DFT results

Compound & Symmetry & Method & Remark & Result \\
\hline
Co2HfZr2S8 (cobalt hafnium zirconium sulfide) & C2/m & PET-OMat-S (machine-learned potential) & - & lowest optical phonon at the zone centre (negative if imaginary) 94.35 cm⁻¹ \\
intermetallic LaGa6Al & P4/mmm & PET-OMat-S (machine-learned potential) & - & lowest optical phonon at the zone centre (negative if imaginary) 13.66 cm⁻¹ \\
Mn3Fe2IrSi6 (manganese iron iridium silicide) & C2/m & SevenNet-0 (machine-learned potential) & - & lowest optical phonon at the zone centre (negative if imaginary) 66.44 cm⁻¹ \\
Hf2AlO (hafnium aluminum oxide) & P63/mmc & PBEsol & - & lowest optical phonon at the zone centre (negative if imaginary) 60.59 cm⁻¹ \\
CaTiH6 (calcium titanium hydride) & R-3 & PBEsol & - & lowest optical phonon at the zone centre (negative if imaginary) -1241 cm⁻¹; refractive index at 193 nm 1.349; extinction coefficient at 193 nm 1.007 \\
HfGeO4 & I41/amd & r²SCAN & - & lowest optical phonon at the zone centre (negative if imaginary) 115.4 cm⁻¹ \\
Y2TeS & P63/mmc & HSE03 & - & lowest optical phonon at the zone centre (negative if imaginary) 76.62 cm⁻¹ \\
intermetallic UMn2Sn2 & I4/mmm & PBEsol & not the ground state & lowest optical phonon at the zone centre (negative if imaginary) 85.49 cm⁻¹ \\